Computed values

Formula	Symmetry	Theory	Remark	Energy of mixing from IrGe and IrPb in the Pnma structure [meV/atom]
Ir$_{2}$PbGe	Pmc2$_{1}$	DFT (LDA)	doubtful: it includes the strain energy of another functional's geometry	142.8
Ir$_{4}$Pb$_{3}$Ge	Pmm2	DFT-PBEsol	doubtful: the cell and its end members may not have kept one structure	56.33